DFT results

[r²SCAN+rVV10] amorphous Te₆₇Sb₂₆Si₇ (remark: a learned potential made the glass): density = 5.584 g/cm³, Young's modulus = 20.991 GPa, mean coordination = 2.616, mean bond length = 2.817 Å, formation energy = 0.015 eV/atom
[r²SCAN+rVV10] amorphous Zr₀.₆₁Al₀.₃₉O₀.₈₃N₀.₆₅ (remark: a learned potential made the glass; this method failed its lab check; its conductivities tend to be low): Allen-Feldman thermal conductivity (600 K) = 1.19 W/(m K)